Computed values

PBE0-D3(BJ)//ωB97X-D3(BJ) run on the gas-phase dissociative ionization e⁻ + SnCl2I → SnClI + Cl⁺ + 2 e⁻ (remark: not checked against measurements) finished: thermochemical threshold energy at 0 K = 15.03 eV
r2SCAN-D4//ωB97X-D3(BJ) run on the gas-phase ion-pair formation e⁻ + RuCp(CO) → Ru(CO)⁺ + Cp⁻ + e⁻ (remark: not checked against measurements) finished: thermochemical threshold energy at 0 K = 9.60 eV